Simulation summary

| Crystal | Space group | System | Theory | EA [eV] |
|---|---|---|---|---|
| CaLa2ZrO6 | P21/c | (010) surface, 6.0 Å film | SG4 | 1.7 |
| (110) Li2CaBr4 surface | C2/m | film 8.1 angstroms in thickness | DFT (PBEsol) | 2.6 |
| K2HF | R-3m | (10-10) surface, 6.7 Å film | HISS | 1.3 |
| (11-20) ordered Mg0.5Cd0.5Te surface | R3m | film 6.9 angstroms in thickness | HSE12 | 3.2 |
| (010) Li2PbO3 surface | C2/c | film 9.3 angstroms in thickness | DFT (LDA) | 4.5 |
| Tl5BiTe4 | - | (110) film, about 9 Å thick (on the ordered crystal's own axes), with Ag for the outermost Tl | DFT (PBEsol) | 3.9 |
| BaCaAu2As2 | P-3m1 | (11-20) surface, 8.9 Å film | DFT (r2SCAN) | 3.3 |
| (11-20) KScS2 surface | R-3m | film 5.7 angstroms in thickness | DFT (PBEsol) | 2.9 |